Computed values

Bi12Ta3ReO28 (#1) by DFT (r2SCAN) → mass density 9.32 g/cm^3, energy relative to the most stable decomposition products 30 meV atom⁻¹, cohesive energy of the solid 4.92 eV atom⁻¹
NbIrZn (#216) by DFT (r2SCAN) → mass density 10.73 g/cm^3, energy relative to the most stable decomposition products 288 meV atom⁻¹, cohesive energy of the solid 5.20 eV atom⁻¹, total DOS at the Fermi energy 1.21 per eV per atom
Ca3Ag3Zn2 (#63) by DFT (r2SCAN) → mass density 5.13 g/cm^3, energy relative to the most stable decomposition products 3 meV atom⁻¹, cohesive energy of the solid 2.52 eV atom⁻¹, total DOS at the Fermi energy 0.47 per eV per atom
Ta2Cr3Si (#194) by r2SCAN+rVV10 → mass density 11.21 g/cm^3, energy relative to the most stable decomposition products 9 meV atom⁻¹, cohesive energy of the solid 5.76 eV atom⁻¹, total DOS at the Fermi energy 0.31 per eV per atom